DFT results

Crystal & Symmetry & Theory & Remark & Energy relative to the composition-weighted average of Ba₂HfNbO₆ and Pb₂HfNbO₆ in their Fm-3m forms [meV/atom] \\
\hline
BaPbHfNbO₆ & F-43m & hybrid DFT (HSE06) & doubtful: it includes the strain energy of another functional's geometry & 1.141 \\